CuIn5 (P4/mmm, tetragonal) ((100)-plane biaxial strain: -1.5%) was studied in r2SCAN+D3(BJ)-ATM, where its volume equals 22 Å³ per atom.
TiPt3S3Te4Se (Cm) (+2.4% biaxial strain in the (100) plane) was studied in DFT-LDA, where its calculated band gap equals 0.0 eV.
Within mBJ, ClCs2F5FeNa (I4mm, tetragonal) is found to have a largest spin moment on one atom of 4.237 μB.
ClH2La (R-3m, rhombohedral) was studied in r2SCAN+rVV10, where its mean electron mass equals 2.49 electron masses.
Within GGA-PBEsol, Ta5Nb4 (I4/mmm) (+3% uniaxial strain along [001]) is found to have a calculated band gap of 0.0 eV.
AgHf (P4/nmm, tetragonal) (under +1.5% shear between [100] and [001]) was studied in r²SCAN, where its calculated band gap equals 0.0 eV.
Within GGA-PBEsol, Ir5Rh3 (I-4m2, tetragonal) (lattice parameters set to Rh3Pt5 values) is found to have a calculated band gap of 0.0 eV.
Al2As5Ga3 (I-4m2, tetragonal) ((001)-plane biaxial strain: +1%) was studied in r²SCAN, where its volume equals 23 Å³ per atom.
Within GGA-PBEsol, BrCdCl2Rb (P4/mmm, tetragonal) is found to have a mean electronic relative permittivity of 3.629 and a long-wavelength refractive index (mean over directions) of 1.905.
BaPb2Sc4O9 (R-3m) was studied in mBEEF, where its hole mass (harmonic mean over directions) equals 1.782 m_e.
AgBa2O4Y (P4/mmm, tetragonal) (at a pressure of 5 GPa) was studied in HSE06+BSE, where its binding energy of the lowest direct exciton equals 0.568 eV and its refractive index at 589 nm with excitons equals 2.238.
Within HSE, Na2PRb (Pmmn, orthorhombic) is found to have a calculated smallest direct gap of 0.843 eV.
Within PET-OMat-S (machine-learned potential), Co3CuNb8 (C222, orthorhombic) is found to have a lowest optical phonon at the zone centre (negative if imaginary) of 84.68 cm⁻¹.
Hf4Mo (R-3m, rhombohedral) was studied in PET-OMat-S (machine-learned potential) (remark: without LO-TO splitting), where its top optical phonon equals 198 cm⁻¹.
Within rev-vdW-DF2, As3O2Se3 (I4/mmm, tetragonal) is found to have an energy of formation of -0.4 eV per atom.
Within DFT-LDA, C6H3Cl3 (C2/c) (at 1 GPa) is found to have a mean electron mass of 3.39 electron masses.